{"compound": "β-Si3N4(0001) with surface densities of 6.0 nm⁻² for NH2 and 6.0 nm⁻² for NH", "system": "band of the symmetric N-H stretch of weakly hydrogen-bonded NH2 bonded to Hf and Si (one mode per cell) at the reacting site before the step N-HfCl3* + NH3 → N-HfCl2(NH2)* + HCl (earlier: HfCl4 binds at N-H and loses Cl as HCl), 1.5 nm² cell", "method": "r²SCAN+rVV10", "hydrogen-bond length from H to Cl or N [Å]": 2.35}